Computed values

Within r2SCAN, LaAuO3 (space group P2_1/c) is found to have a theoretical density of 8.46 g/cm³, an energy above the lowest-energy combination of other phases of 73 meV/atom and an atomization energy per atom of 5.19 eV per atom. chalcopyrite CuGaS2 (space group I-42d) was studied in r2SCAN0, where its magnetization M equals 0.00 Bohr magnetons per atom. KFe2S3 (space group Cmcm) was studied in r2SCAN, where its maximum on-site magnetic moment equals 3.07 μB and its J_s equals 0.00 T. Within r2SCAN+rVV10, CuSnIrS4 (space group Imma) is found to have a bulk modulus K of 101 GPa.